We ran r²SCAN on interstitial H in YMgSn in I4/mmm and found that its binding energy (BE) of one additional H atom is 0.27 eV, its ΔV on adding one H atom is -1.7 Å3 and its total magnetic moment of the cell with one extra H atom relative to the pristine cell is 0.00 μ_B.